According to SOGGA, a neutral Sc-site vacancy (V_Sc) in Zr6HfSc in #38 (32-atom cell, from the pure elements) (remark: doubtful: it includes the strain energy of another functional's geometry) has a defect formation energy of 2.95 eV.
At the r2SCAN level, a neutral Sb-on-Au antisite (4-fold site) in Au3Sb2 in P21/c (30-atom cell, Sb-rich) (remark: doubtful: it includes the strain energy of another functional's geometry) shows a defect formation energy of 0.85 eV.
At the r2SCAN level, a neutral Br-site vacancy (V_Br) in Cs2BrClF2 in #107 (30-atom cell, from the pure elements) shows a defect formation energy of 1.29 eV.
According to vdW-DF-cx, a neutral Ge-site vacancy (V_Ge) (site 3 of 3) in ordered Ge0.75Si0.25 in #11 (32-atom cell, Ge-rich) (remark: doubtful: it includes the strain energy of another functional's geometry) has a defect formation energy of 1.70 eV.
According to LDA, a neutral Si-on-Ni antisite in MnP-type NiSi in Pnma (32-atom cell, Si-rich) (remark: doubtful: it includes the strain energy of another functional's geometry) has a defect formation energy of 1.52 eV.
At the PBEsol level, a neutral N vacancy (6-fold site) in Zr4N5 in C2/m (27-atom cell, N-rich) shows a defect formation energy of 3.85 eV.
According to r2SCAN, a neutral Si vacancy (site 1 of 10) in SnSi10C in Pm (48-atom cell, from the pure elements) has a defect formation energy of 2.99 eV.
At the HSE06 level, a neutral O-site vacancy (V_O) (site 2 of 3) in Hf2CaBaO6 in #44 (30-atom cell, from the pure elements) (remark: doubtful) shows a defect formation energy of 6.70 eV.
According to TM, a neutral Ga vacancy (site 3 of 6) in Ga6Al2P5As3 in Pm (32-atom cell, from the pure elements) (remark: doubtful: it includes the strain energy of another functional's geometry) has a defect formation energy of 3.40 eV.
According to PET-OMAD-S (machine-learned potential), a neutral W-on-Ti antisite in Ti2WMoS8 in Imm2 (24-atom cell, from the pure elements) (remark: doubtful: it includes the strain energy of another functional's geometry) has a defect formation energy of 1.44 eV.
At the LAK level, a neutral Se-site vacancy (V_Se) (site 1 of 3) in ordered MoSe1.5Te0.5 in #156 (24-atom cell, from the pure elements) (remark: doubtful: it includes the strain energy of another functional's geometry) shows a defect formation energy of 2.73 eV.
At the optPBE-vdW level, a neutral Y vacancy in MgLa2Y in C2/m (32-atom cell, from the pure elements) (remark: doubtful: it includes the strain energy of another functional's geometry) shows a defect formation energy of 1.58 eV.
At the PET-OMat-S (machine-learned potential) level, a neutral Be vacancy (site 1 of 2) in Be2Ru in P63/mmc (36-atom cell, Be-rich) shows a defect formation energy of 1.83 eV.
According to r2SCAN, a neutral Ti-site vacancy (V_Ti) (site 2 of 2) in GaTi6Si in #187 (24-atom cell, from the pure elements) has a defect formation energy of 1.78 eV.
According to PBEsol+D3, a neutral Cd vacancy (next to 4 S) in Cd2Zn3S3Se2 in Imm2 (30-atom cell, from the pure elements) (remark: doubtful: it includes the strain energy of another functional's geometry) has a defect formation energy of 4.20 eV.
At the PBEsol level, a neutral Y vacancy in Y2Ni2O7 in Fd-3m (44-atom cell, from the pure elements) shows a defect formation energy of 12.77 eV.
According to TM, a neutral Be-site vacancy (V_Be) in AlInBeSe4 in #82 (56-atom cell, from the pure elements) (remark: doubtful: it includes the strain energy of another functional's geometry) has a defect formation energy of 2.93 eV.
At the r2SCAN level, a neutral N interstitial (N_i) in MoNb14Ta in #123 (32-atom cell, from the pure elements) shows a defect formation energy of -2.82 eV.
At the MACE-MPA-0 (machine-learned potential) level, a neutral Ga vacancy (site 6 of 8) in Ga8P3As5 in Cm (32-atom cell, from the pure elements) shows a defect formation energy of 2.53 eV.
According to SOGGA11, a neutral O interstitial (O_i) in AcLiSbH in #156 (32-atom cell, from the pure elements) (remark: doubtful: it includes the strain energy of another functional's geometry) has a defect formation energy of -2.40 eV.
At the PET-OMAD-S (machine-learned potential) level, a neutral Sb-site vacancy (V_Sb) (next to 1 Al, 1 Ga and 2 In) in AlGaInSb3 in #8 (36-atom cell, from the pure elements) shows a defect formation energy of 2.28 eV.
According to r2SCAN, a neutral Mo antisite on the Hf site (Mo_Hf) in IrMoZrHf in #216 (32-atom cell, from the pure elements) has a defect formation energy of 0.70 eV.
According to PET-OMat-S (machine-learned potential), a neutral Sr antisite on the Te site (Sr_Te) in Ga2SrSe2Te2 in #66 (28-atom cell, from the pure elements) has a defect formation energy of 0.75 eV.
According to PBEsol, neutral interstitial Zr (Zr_i) in GaZr4GeC2 in #187 (32-atom cell, from the pure elements) (remark: doubtful) has a defect formation energy of 0.93 eV.
According to MS-B86bl, a neutral Pd-site vacancy (V_Pd) in Sn3PdBa2 in #69 (24-atom cell, from the pure elements) (remark: doubtful: it includes the strain energy of another functional's geometry) has a defect formation energy of 1.39 eV.
At the WC level, a neutral Ba-site vacancy (V_Ba) (site 1 of 3) in RhBa2 in #164 (36-atom cell, Ba-rich) (remark: doubtful: it includes the strain energy of another functional's geometry) shows a defect formation energy of 3.36 eV.
At the LDA level, a neutral Ni antisite on the Zn site (Ni_Zn) (site 1 of 5) in Zn7NiY2 in #115 (30-atom cell, from the pure elements) (remark: doubtful: it includes the strain energy of another functional's geometry) shows a defect formation energy of 0.33 eV.
At the LDA level, a neutral Mo vacancy (site 2 of 7) in W3Mo13 in Amm2 (32-atom cell, Mo-rich) (remark: doubtful: it includes the strain energy of another functional's geometry) shows a defect formation energy of 3.41 eV.
According to MS-PBEl, a neutral Te antisite on the Ge site (Te_Ge) in AgLaGeTe3 in #11 (24-atom cell, from the pure elements) (remark: doubtful: it includes the strain energy of another functional's geometry) has a defect formation energy of 1.22 eV.
At the PBEsol level, a neutral Ir-site vacancy (V_Ir) (site 3 of 4) in Ir4Ta3ZrSi4 in #6 (24-atom cell, from the pure elements) shows a defect formation energy of 2.91 eV.
At the r2SCAN level, a neutral Pd antisite on the S site (Pd_S) in braggite Pt3PdS4 (32-atom cell, from the pure elements) shows a defect formation energy of 2.84 eV.
According to SevenNet-0 (machine-learned potential), a neutral Cu antisite on the P site (Cu_P) (7-fold site) in Cu2Mg2Ca3P4 in #164 (33-atom cell, from the pure elements) has a defect formation energy of 2.80 eV.